Calculated properties

Within hybrid DFT (HSE06), N at the S position in NbAgRb₂S₄ (Fddd) (remark: further charges may be stable) is found to have an acceptor ionization energy (-/0) of 0.89 eV and a trap depth Ec − Et (-/0) of 2.24 eV.
Interstitial Ti in La2TiO5 (Pnma) was studied in r2SCAN with HSE06 band edges (remark: further charges may be stable), where its trap level Et − Ev (3+/4+) equals 3.01 eV, its trap depth Ec − Et (3+/4+) equals 2.12 eV, its trap level Et − Ev (2+/3+) equals 3.22 eV, its trap depth Ec − Et (2+/3+) equals 1.90 eV, its trap level Et − Ev (+/2+) equals 3.98 eV and its trap depth Ec − Et (+/2+) equals 1.14 eV.
Within DD-RSH-CAM, Cl at the O position in CaC₂O₄ (Pmna) (site 4h at 0 0.47 0.18) is found to have a trap level Et − Ev (0/+) of 4.84 eV, a donor ionization energy (0/+) of 3.65 eV, an acceptor ionization energy (-/0) of 7.80 eV and a trap depth Ec − Et (-/0) of 0.68 eV.
A Te vacancy in HgAg₂SiTe₃Se (Cm) (site 2a at 0.32 0 0.79) was studied in r2SCAN+rVV10 with HSE06 band edges (remark: further charges may be stable), where its trap level Et − Ev (0/2+) equals 0.23 eV and its trap depth Ec − Et (0/2+) equals 0.70 eV.